Calculated properties

We ran a mean-field microkinetic model on r2SCAN+rVV10//rev-vdW-DF2 (worse than guessing on published processes) on the thermal ALD cycle Ru(dmbd)(CO)3 / purge / O2 / purge for Ru on Ru(0001) (doses: 10 Pa for 2 s then 100 Pa for 10 s, with 5 s purges, dmbd: 2,3-dimethylbutadiene) (remark: this model missed its lab check; the model has no sink for the precursor's carbon, so any that stays limits growth; no growth of Ru, with solid RuO2 favoured; that may be false, as this functional puts deposition too far uphill) and found that its net growth per cycle (GPC) of Ru at 100 °C is 0.00 atoms/nm².